Calculated properties

DFT-PBEsol run on AlBa6SbSn (P-6) finished: formation energy per atom = -0.55 eV atom⁻¹
vdW-DF run on HgSeSnTe (P63mc) (remark: doubtful: it includes the strain energy of another functional's geometry) finished: formation energy per atom = -0.15 eV atom⁻¹